Calculated properties

According to r2SCAN, MoCrSi2 (P21) has a shortest interatomic distance of 2.319 Å.

At the PBEsol level, Ga5AsSb4 (Cm, No. 8) shows a shortest interatomic distance of 2.466 Å.

At the PBEsol level, SnGeSeTe (Cm, No. 8) shows a shortest interatomic distance of 2.749 Å.

At the PBEsol level, GeSiP2 (Cm, No. 8) shows a shortest interatomic distance of 2.317 Å.